Relaxed structures from a DFT study of Sn substituting for Cu at the (112)[1-10] symmetric tilt grain boundary in θ-CuAl2

They can include metastable forms and reference structures, such as a clean host or a free molecule. Learned potentials proposed many of the starting structures, and made any amorphous part.

A periodic cell (Al92Cu45Sn), relaxed in r2SCAN with the first 26 atoms held:
138
Lattice="8.4873 4.8752 0 0 9.7504 0 0 0 24.1337" pbc="T T T"
Cu 2.206 10.492 0.028
Al 5.259 6.214 0.235
Cu 5.397 8.657 0.212
Al 5.373 11.349 0.301
Al 1.018 3.475 0.866
Al 1.043 8.431 1.056
Cu 7.33 7.245 1.544
Cu 3.241 7.186 1.645
Cu 7.439 12.091 1.563
Cu 3.236 2.311 1.651
Al 3.938 4.649 1.85
Al 6.684 4.675 1.794
Al 3.839 9.618 1.832
Al 6.823 9.653 1.849
Cu 1.075 7.252 22.241
Cu 5.279 7.357 22.188
Al 4.603 9.841 22.171
Cu 5.276 12.266 22.185
Cu 1.073 2.346 22.286
Al 7.438 8.477 22.813
Al 7.352 13.242 23.09
Al 3.236 3.047 23.456
Al 3.141 7.976 23.458
Al 8.261 5.855 23.911
Al 8.46 10.733 23.936
Cu 2.489 5.522 24.067
Al 1.096 1.102 2.393
Al 1.14 5.873 2.377
Al 5.331 7.281 3.074
Al 5.354 12.117 3.062
Cu 7.471 6.027 3.725
Al 8.277 13.313 3.739
Al 2.434 3.521 3.805
Cu 3.242 5.995 3.796
Al 2.449 8.393 3.814
Al 8.273 8.41 3.753
Cu 3.232 10.881 3.817
Cu 7.514 10.915 3.781
Al 5.375 4.721 4.43
Al 5.375 9.599 4.436
Al 1.122 1.189 5.197
Al 1.14 6.07 5.202
Al 4.038 2.356 5.841
Cu 7.508 4.806 5.807
Al 6.739 7.237 5.827
Cu 7.508 9.672 5.825
Al 6.743 12.125 5.826
Cu 3.264 4.789 5.862
Al 4.036 7.23 5.858
Cu 3.264 9.664 5.868
Al 1.144 3.537 6.479
Al 1.153 8.42 6.504
Al 5.398 4.865 7.242
Al 5.394 9.697 7.246
Cu 3.275 3.576 7.922
Al 2.517 6.034 7.929
Al 8.317 6.051 7.882
Cu 3.272 8.463 7.945
Cu 7.528 8.459 7.888
Al 2.495 10.897 7.941
Al 8.326 10.927 7.879
Cu 7.547 13.341 7.886
Al 5.426 12.081 8.405
Al 5.397 7.204 8.534
Al 1.157 3.583 9.26
Al 1.158 8.646 9.327
Al 6.731 4.888 9.802
Al 6.749 9.756 9.825
Cu 3.25 2.338 10.018
Al 4.021 4.806 9.985
Cu 7.537 7.232 10.026
Cu 3.234 7.275 10.052
Al 3.98 9.708 10.058
Cu 7.628 12.152 10.054
Al 1.224 5.945 10.546
Al 1.209 1.263 10.92
Al 5.404 11.89 11.024
Al 5.399 7.137 11.24
Al 8.447 8.672 11.763
Al 8.366 13.731 11.86
Cu 5.717 4.724 12.034
Cu 3.296 5.925 12.143
Cu 5.83 9.482 12.14
Al 2.909 3.397 12.183
Al 3.013 8.391 12.272
Al 7.709 11.124 12.457
Al 7.379 6.364 13.035
Cu 0.983 2.651 13.635
Sn 5.316 12.271 13.625
Al 1.504 5.141 13.727
Cu 5.156 7.498 13.674
Cu 0.933 7.551 13.675
Al 1.572 10.028 13.764
Al 4.224 9.842 14.117
Al 4.272 5.176 14.179
Al 7.244 8.914 14.404
Al 7.411 13.866 14.564
Al 2.959 2.542 15.24
Al 3.051 7.411 15.194
Cu 0.911 3.832 15.81
Al 0.209 1.415 15.875
Cu 5.22 3.751 15.933
Al 0.187 6.28 15.854
Al 6.037 6.263 15.923
Cu 5.214 8.617 15.941
Cu 0.99 8.672 15.859
Al 6.058 11.041 16.101
Al 3.072 5.079 16.597
Al 3.102 9.944 16.62
Al 7.344 8.558 17.3
Al 7.347 13.426 17.34
Cu 0.972 4.954 17.931
Cu 0.975 9.832 17.944
Al 1.744 2.533 17.951
Cu 5.224 4.965 18
Al 1.734 7.396 17.958
Al 4.433 7.384 18.013
Al 4.428 12.275 18.009
Cu 5.212 9.803 18.053
Al 7.352 6.221 18.614
Al 7.359 11.079 18.648
Al 3.109 4.862 19.398
Al 3.097 9.739 19.407
Cu 0.987 1.261 20.028
Al 0.189 3.636 20.002
Cu 0.985 6.128 20.025
Al 0.199 8.518 20.029
Al 6.02 3.695 20.064
Cu 5.237 6.157 20.078
Al 6.023 8.566 20.088
Cu 5.238 11.03 20.095
Al 3.113 2.517 20.709
Al 3.115 7.394 20.702
Al 7.371 5.937 21.389
Al 7.381 10.924 21.42
Al 1.715 4.751 21.919
Al 1.748 9.66 21.932
Al 4.527 4.93 22.093

A periodic cell (Al92Cu45Sn), relaxed in r2SCAN with the first 26 atoms held:
138
Lattice="8.4873 4.8752 0 0 9.7504 0 0 0 24.1337" pbc="T T T"
Cu 2.206 10.492 0.028
Al 5.259 6.214 0.235
Cu 5.397 8.657 0.212
Al 5.373 11.349 0.301
Al 1.018 3.475 0.866
Al 1.043 8.431 1.056
Cu 7.33 7.245 1.544
Cu 3.241 7.186 1.645
Cu 7.439 12.091 1.563
Cu 3.236 2.311 1.651
Al 3.938 4.649 1.85
Al 6.684 4.675 1.794
Al 3.839 9.618 1.832
Al 6.823 9.653 1.849
Cu 1.075 7.252 22.241
Cu 5.279 7.357 22.188
Al 4.603 9.841 22.171
Cu 5.276 12.266 22.185
Cu 1.073 2.346 22.286
Al 7.438 8.477 22.813
Al 7.352 13.242 23.09
Al 3.236 3.047 23.456
Al 3.141 7.976 23.458
Al 8.261 5.855 23.911
Al 8.46 10.733 23.936
Cu 2.489 5.522 24.067
Al 1.092 1.104 2.389
Al 1.135 5.874 2.383
Al 5.322 7.28 3.073
Al 5.349 12.126 3.062
Cu 7.456 6.036 3.722
Al 8.261 13.328 3.749
Al 2.425 3.527 3.823
Cu 3.231 5.986 3.804
Al 2.434 8.383 3.804
Al 8.262 8.423 3.758
Cu 3.227 10.892 3.819
Cu 7.498 10.932 3.779
Al 5.362 9.604 4.426
Al 5.344 4.731 4.45
Al 1.094 1.207 5.164
Al 1.126 6.076 5.2
Cu 7.471 4.843 5.81
Al 6.695 7.279 5.806
Cu 3.259 9.632 5.837
Cu 7.471 9.713 5.824
Al 6.695 12.174 5.814
Al 4.019 2.369 5.887
Cu 3.227 4.781 5.91
Al 4.008 7.211 5.877
Al 1.112 3.541 6.513
Al 1.108 8.438 6.498
Al 5.35 4.875 7.284
Al 5.342 9.761 7.273
Al 2.387 10.859 7.74
Al 8.289 11.053 7.817
Al 8.258 6.144 7.864
Cu 7.47 8.521 7.872
Cu 7.522 13.442 7.904
Al 2.466 6.069 7.957
Cu 3.208 8.467 7.96
Cu 3.217 3.575 8.057
Al 5.354 7.218 8.542
Al 5.468 12.123 8.514
Al 0.978 4.116 9.287
Al 1.105 8.78 9.41
Al 6.84 9.917 9.83
Al 6.79 5.014 9.875
Al 4.013 4.947 10.031
Cu 7.472 7.434 10.022
Al 4.236 9.495 9.979
Cu 7.509 12.273 10.026
Cu 3.129 7.285 10.115
Sn 2.973 2.14 10.22
Al 1.025 6.289 11.097
Al 0.664 1.269 11.284
Al 5.406 6.986 11.301
Al 5.512 11.751 11.412
Al 8.405 8.776 11.871
Cu 5.671 4.529 12.03
Al 8.17 13.54 12.005
Cu 5.941 9.321 12.063
Cu 3.261 5.989 12.3
Al 3.171 8.457 12.29
Al 3.248 3.426 12.526
Al 7.381 11.038 13.342
Al 7.275 6.136 13.381
Cu 0.987 2.54 13.614
Cu 1.06 7.423 13.61
Cu 5.164 7.483 13.701
Al 1.566 5.009 13.833
Al 1.662 9.93 13.82
Cu 5.254 12.403 13.77
Al 4.445 10.041 13.984
Al 4.469 5.104 14.207
Al 7.308 8.642 14.531
Al 7.351 13.518 14.642
Al 3.104 2.514 15.18
Al 3.113 7.363 15.184
Cu 1.029 8.591 15.849
Al 0.249 1.313 15.873
Cu 0.989 3.716 15.859
Al 0.242 6.199 15.885
Cu 5.212 8.635 15.916
Al 6.041 11.096 15.949
Cu 5.253 3.724 16.004
Al 6.065 6.261 16.009
Al 3.106 5.032 16.602
Al 3.116 9.914 16.553
Al 7.354 8.544 17.319
Al 7.385 13.408 17.379
Cu 0.997 4.911 17.948
Cu 1.008 9.794 17.94
Al 1.77 2.48 17.95
Cu 5.242 4.951 18.032
Al 1.766 7.358 17.96
Al 4.461 7.393 18.012
Cu 5.239 9.824 18.006
Al 4.455 12.258 18.027
Al 7.379 6.205 18.625
Al 7.374 11.056 18.624
Al 3.126 4.856 19.41
Al 3.122 9.733 19.382
Cu 1 1.241 20.028
Al 0.198 3.614 20.009
Cu 0.998 6.114 20.024
Al 0.215 8.502 20.024
Al 6.038 3.688 20.085
Cu 5.255 6.16 20.084
Al 6.027 8.57 20.079
Cu 5.258 11.017 20.086
Al 3.124 2.502 20.705
Al 3.124 7.395 20.7
Al 7.382 5.934 21.395
Al 7.392 10.922 21.415
Al 1.721 4.747 21.92
Al 1.764 9.659 21.927
Al 4.53 4.93 22.094

A slab (Al92Cu45Sn), relaxed in r2SCAN with the first 26 atoms held:
138
Lattice="8.4873 4.8752 0 0 9.7504 0 0 0 36.73" pbc="T T F"
Al 4.653 9.861 16.33
Cu 5.326 12.283 16.344
Cu 1.134 2.365 16.442
Cu 1.128 7.278 16.404
Cu 5.34 7.372 16.353
Al 7.498 8.501 16.944
Al 7.402 13.268 17.236
Al 3.289 3.054 17.622
Al 3.202 7.982 17.62
Al 0.022 5.878 18.091
Al 8.321 5.877 18.073
Cu 2.542 5.522 18.235
Cu 2.274 10.495 18.33
Al 5.314 6.227 18.544
Cu 5.461 8.673 18.502
Al 5.428 11.358 18.605
Al 1.071 3.484 19.176
Al 1.094 8.432 19.334
Cu 7.394 7.242 19.864
Cu 7.496 12.094 19.878
Cu 3.29 2.313 19.969
Cu 3.291 7.186 19.957
Al 6.75 4.679 20.083
Al 3.899 9.619 20.14
Al 6.899 9.654 20.135
Al 3.986 4.658 20.159
Sn 3.219 4.085 5.889
Al 3.205 6.909 6.7
Al 3.203 11.297 6.849
Al 7.407 6.175 7.579
Al 7.474 11.049 7.578
Al 1.297 9.737 7.674
Al 5.089 9.742 7.709
Cu 1.144 2.498 7.869
Cu 1.109 7.349 7.901
Cu 5.294 7.356 7.919
Cu 5.259 12.257 7.88
Al 1.597 4.978 7.988
Al 4.791 4.986 8.019
Al 7.465 8.61 8.586
Al 7.421 13.486 8.584
Al 3.203 7.332 9.439
Al 3.204 2.503 9.457
Al 0.349 1.315 10.033
Cu 1.076 3.736 10.045
Cu 1.109 8.639 9.992
Cu 5.29 8.647 10.024
Cu 5.326 3.742 10.065
Al 0.287 6.221 10.089
Al 6.117 6.234 10.111
Al 6.054 11.077 10.056
Al 3.2 4.982 10.726
Al 3.197 9.871 10.731
Al 7.433 8.572 11.424
Al 7.447 13.444 11.427
Al 1.838 2.497 12.104
Cu 1.067 4.934 12.127
Al 1.836 7.382 12.095
Al 4.553 7.392 12.118
Cu 1.065 9.802 12.107
Cu 5.324 9.821 12.149
Al 4.557 12.267 12.128
Cu 5.327 4.948 12.156
Al 7.442 6.223 12.749
Al 7.44 11.093 12.755
Al 3.198 4.869 13.543
Al 3.192 9.737 13.527
Cu 1.063 1.263 14.178
Al 0.253 3.64 14.165
Al 6.105 3.703 14.227
Cu 1.062 6.143 14.18
Cu 5.321 6.169 14.218
Al 0.274 8.526 14.178
Al 6.085 8.585 14.236
Cu 5.317 11.034 14.226
Al 3.188 2.522 14.855
Al 3.193 7.41 14.858
Al 7.443 5.948 15.541
Al 7.45 10.954 15.56
Al 1.785 4.774 16.075
Al 1.824 9.682 16.084
Al 4.598 4.947 16.25
Al 1.144 1.104 20.707
Al 1.188 5.893 20.693
Al 5.378 7.292 21.396
Al 5.403 12.127 21.387
Cu 7.51 6.04 22.041
Al 2.465 3.543 22.137
Cu 3.276 6.018 22.136
Al 2.486 8.418 22.137
Al 8.302 8.426 22.088
Cu 7.553 10.932 22.089
Al 8.312 13.33 22.07
Cu 3.272 10.904 22.157
Al 5.396 4.736 22.741
Al 5.4 9.609 22.741
Al 1.136 1.231 23.539
Al 1.156 6.111 23.551
Cu 7.526 4.838 24.134
Cu 3.247 4.815 24.216
Al 6.745 7.265 24.151
Cu 3.247 9.693 24.22
Cu 7.53 9.709 24.151
Al 6.745 12.144 24.151
Al 4.007 2.397 24.255
Al 4.005 7.27 24.25
Al 1.149 3.571 24.906
Al 1.149 8.453 24.907
Al 5.362 4.923 25.488
Al 5.362 9.798 25.486
Al 8.353 6.108 26.235
Cu 7.507 8.464 26.221
Al 8.35 10.985 26.243
Cu 7.507 13.344 26.212
Al 2.532 6.097 26.349
Cu 3.232 3.64 26.358
Cu 3.237 8.516 26.358
Al 2.536 10.971 26.355
Al 5.314 7.295 26.99
Al 5.312 12.177 26.994
Al 1.048 3.645 27.784
Al 6.482 5.007 27.849
Al 1.046 8.523 27.778
Al 6.469 9.881 27.848
Cu 7.362 7.359 28.541
Cu 7.363 12.23 28.538
Cu 3.264 2.391 28.597
Al 3.448 4.831 28.603
Cu 3.265 7.267 28.591
Al 3.44 9.706 28.614
Al 1.017 6.098 28.95
Al 1.013 1.221 28.955
Cu 5.372 3.729 29.61
Cu 5.369 8.604 29.613
Al 5.348 6.233 29.935
Al 5.343 11.109 29.94
Al 7.647 4.589 30.191
Al 7.642 9.481 30.189

A slab (Al92Cu45Sn), relaxed in r2SCAN with the first 26 atoms held:
138
Lattice="8.4873 4.8752 0 0 9.7504 0 0 0 36.73" pbc="T T F"
Al 4.653 9.861 16.33
Cu 5.326 12.283 16.344
Cu 1.134 2.365 16.442
Cu 1.128 7.278 16.404
Cu 5.34 7.372 16.353
Al 7.498 8.501 16.944
Al 7.402 13.268 17.236
Al 3.289 3.054 17.622
Al 3.202 7.982 17.62
Al 0.022 5.878 18.091
Al 8.321 5.877 18.073
Cu 2.542 5.522 18.235
Cu 2.274 10.495 18.33
Al 5.314 6.227 18.544
Cu 5.461 8.673 18.502
Al 5.428 11.358 18.605
Al 1.071 3.484 19.176
Al 1.094 8.432 19.334
Cu 7.394 7.242 19.864
Cu 7.496 12.094 19.878
Cu 3.29 2.313 19.969
Cu 3.291 7.186 19.957
Al 6.75 4.679 20.083
Al 3.899 9.619 20.14
Al 6.899 9.654 20.135
Al 3.986 4.658 20.159
Sn 3.205 6.046 5.982
Al 3.195 8.647 6.6
Al 3.192 11.467 6.772
Al 7.359 6.202 7.568
Al 7.494 11.079 7.564
Al 1.457 4.893 7.801
Cu 1.203 7.388 7.792
Cu 5.192 7.401 7.815
Al 1.235 9.847 7.803
Cu 1.098 2.481 7.89
Al 4.886 4.909 7.863
Al 5.11 9.858 7.865
Cu 5.284 12.243 7.905
Al 7.464 8.624 8.577
Al 7.399 13.496 8.582
Al 3.197 2.464 9.423
Al 3.198 7.345 9.366
Cu 1.109 3.746 10.014
Cu 5.285 3.747 10.044
Al 0.382 6.203 10.024
Cu 1.076 8.617 9.993
Cu 5.312 8.625 10.036
Al 0.269 1.341 10.074
Al 6.018 6.218 10.056
Al 6.129 11.103 10.105
Al 3.196 5.027 10.689
Al 3.196 9.863 10.73
Al 7.444 8.57 11.417
Al 7.432 13.442 11.422
Al 1.839 2.491 12.096
Cu 1.076 4.935 12.109
Cu 5.311 4.949 12.14
Al 1.83 7.382 12.091
Al 4.548 7.396 12.124
Cu 1.055 9.805 12.102
Al 4.548 12.259 12.126
Cu 5.329 9.824 12.151
Al 7.435 6.22 12.745
Al 7.441 11.092 12.752
Al 3.194 4.866 13.532
Al 3.189 9.749 13.524
Cu 1.058 1.26 14.183
Al 0.26 3.635 14.153
Al 6.094 3.698 14.213
Cu 1.06 6.144 14.175
Cu 5.318 6.17 14.215
Al 0.263 8.523 14.168
Al 6.093 8.582 14.232
Cu 5.319 11.03 14.235
Al 3.192 7.408 14.849
Al 3.186 2.518 14.856
Al 7.44 5.954 15.543
Al 7.451 10.957 15.562
Al 1.785 4.774 16.07
Al 1.815 9.68 16.084
Al 4.597 4.946 16.244
Al 1.144 1.106 20.708
Al 1.188 5.895 20.692
Al 5.377 7.289 21.395
Al 5.404 12.125 21.385
Cu 7.51 6.038 22.042
Al 2.466 3.541 22.136
Cu 3.277 6.014 22.136
Al 2.489 8.415 22.136
Al 8.303 8.423 22.086
Cu 7.555 10.93 22.09
Al 8.313 13.327 22.068
Cu 3.273 10.902 22.157
Al 5.397 4.731 22.739
Al 5.4 9.607 22.739
Al 1.137 1.228 23.539
Al 1.157 6.107 23.552
Cu 7.527 4.833 24.132
Al 6.745 7.26 24.15
Cu 7.531 9.704 24.149
Cu 3.248 4.81 24.216
Cu 3.248 9.689 24.219
Al 6.745 12.14 24.151
Al 4.006 2.393 24.256
Al 4.005 7.266 24.25
Al 1.15 3.567 24.907
Al 1.151 8.448 24.907
Al 5.364 4.916 25.486
Al 5.364 9.791 25.485
Al 8.354 6.103 26.235
Cu 7.508 8.458 26.218
Al 8.352 10.98 26.241
Cu 7.509 13.338 26.21
Al 2.533 6.092 26.349
Cu 3.233 3.635 26.36
Cu 3.238 8.512 26.359
Al 2.537 10.966 26.356
Al 5.314 7.289 26.989
Al 5.314 12.171 26.99
Al 1.047 3.64 27.782
Al 6.483 5.001 27.847
Al 1.047 8.517 27.778
Al 6.474 9.875 27.848
Cu 7.363 7.352 28.537
Cu 7.363 12.225 28.535
Cu 3.265 2.386 28.596
Al 3.443 4.825 28.607
Cu 3.265 7.261 28.591
Al 3.437 9.699 28.617
Al 1.013 1.216 28.955
Al 1.015 6.093 28.953
Cu 5.371 3.722 29.606
Cu 5.369 8.598 29.61
Al 5.348 6.226 29.931
Al 5.345 11.102 29.936
Al 7.649 4.577 30.187
Al 7.645 9.467 30.189

A slab (Al92Cu45Sn), relaxed in r2SCAN with the first 26 atoms held:
138
Lattice="8.4873 4.8752 0 0 9.7504 0 0 0 36.73" pbc="T T F"
Al 4.653 9.861 16.33
Cu 5.326 12.283 16.344
Cu 1.134 2.365 16.442
Cu 1.128 7.278 16.404
Cu 5.34 7.372 16.353
Al 7.498 8.501 16.944
Al 7.402 13.268 17.236
Al 3.289 3.054 17.622
Al 3.202 7.982 17.62
Al 0.022 5.878 18.091
Al 8.321 5.877 18.073
Cu 2.542 5.522 18.235
Cu 2.274 10.495 18.33
Al 5.314 6.227 18.544
Cu 5.461 8.673 18.502
Al 5.428 11.358 18.605
Al 1.071 3.484 19.176
Al 1.094 8.432 19.334
Cu 7.394 7.242 19.864
Cu 7.496 12.094 19.878
Cu 3.29 2.313 19.969
Cu 3.291 7.186 19.957
Al 6.75 4.679 20.083
Al 3.899 9.619 20.14
Al 6.899 9.654 20.135
Al 3.986 4.658 20.159
Al 3.203 8.315 6.544
Al 3.198 3.482 6.976
Cu 3.197 6.043 7.178
Al 7.554 6.231 7.545
Al 7.321 11.102 7.539
Al 1.127 4.963 7.66
Al 5.258 4.969 7.69
Cu 1.131 7.436 7.792
Cu 5.268 7.443 7.806
Cu 1.136 2.539 7.921
Cu 5.262 12.295 7.932
Al 1.749 9.946 7.957
Al 4.64 9.95 7.977
Al 7.388 8.65 8.605
Al 7.49 13.519 8.595
Al 3.201 7.394 9.35
Al 3.203 2.401 9.47
Cu 1.092 3.79 10.005
Cu 5.311 3.796 10.025
Al 0.333 6.222 10.022
Al 6.062 6.238 10.046
Cu 1.067 8.615 10.01
Cu 5.323 8.627 10.041
Al 0.314 1.347 10.064
Al 6.084 11.109 10.081
Al 3.2 5.058 10.682
Al 3.193 9.833 10.71
Al 7.439 8.579 11.437
Al 7.438 13.454 11.435
Al 1.837 2.514 12.096
Cu 1.073 4.946 12.102
Cu 5.317 4.962 12.132
Al 1.841 7.389 12.088
Al 4.54 7.404 12.114
Cu 1.065 9.822 12.106
Cu 5.321 9.842 12.147
Al 4.558 12.285 12.121
Al 7.439 6.228 12.747
Al 7.44 11.101 12.752
Al 3.195 4.885 13.523
Al 3.19 9.728 13.52
Cu 1.067 1.269 14.181
Al 0.255 3.645 14.15
Al 6.101 3.706 14.211
Cu 1.057 6.145 14.174
Cu 5.324 6.172 14.215
Al 0.272 8.527 14.164
Al 6.085 8.587 14.226
Cu 5.315 11.038 14.231
Al 3.188 2.528 14.853
Al 3.191 7.405 14.861
Al 7.443 5.952 15.543
Al 7.452 10.949 15.56
Al 1.778 4.774 16.07
Al 1.817 9.681 16.084
Al 4.595 4.947 16.241
Al 1.146 1.101 20.712
Al 1.19 5.9 20.691
Al 5.375 7.29 21.386
Al 5.403 12.131 21.385
Cu 7.504 6.044 22.048
Al 2.477 3.543 22.147
Cu 3.281 6.012 22.136
Al 2.506 8.413 22.143
Al 8.31 8.426 22.084
Cu 7.551 10.931 22.092
Al 8.322 13.332 22.063
Cu 3.278 10.898 22.155
Al 5.404 9.609 22.734
Al 5.391 4.746 22.771
Al 1.15 1.236 23.534
Al 1.173 6.093 23.538
Cu 7.513 4.843 24.128
Cu 7.548 9.702 24.147
Al 6.733 12.14 24.146
Al 4.007 2.389 24.245
Cu 3.285 4.827 24.234
Al 6.736 7.273 24.162
Cu 3.261 9.688 24.239
Al 4.028 7.264 24.267
Al 1.153 8.448 24.796
Al 1.191 3.579 24.894
Al 5.39 9.752 25.478
Al 5.394 4.957 25.621
Al 8.317 6.106 26.202
Cu 7.573 8.477 26.221
Al 8.405 10.995 26.212
Cu 7.46 13.365 26.19
Al 2.526 10.935 26.349
Cu 3.287 3.64 26.353
Al 2.615 6.101 26.407
Cu 3.317 8.501 26.415
Al 5.358 12.15 26.921
Al 5.385 7.241 27.102
Al 1.089 8.5 27.465
Al 1.139 3.696 27.787
Al 6.506 9.892 27.825
Al 6.882 4.915 28.172
Cu 7.49 12.18 28.436
Cu 3.265 2.372 28.488
Cu 7.453 7.432 28.531
Al 3.733 4.787 28.572
Al 1.019 1.203 28.807
Cu 3.35 7.276 28.836
Al 3.433 9.714 28.75
Al 1.165 6.085 28.97
Cu 5.462 8.691 29.654
Al 5.362 11.358 29.744
Al 5.506 6.301 29.939
Al 1.046 8.534 30.095
Al 7.712 9.579 30.16
Sn 6.772 13.567 30.811
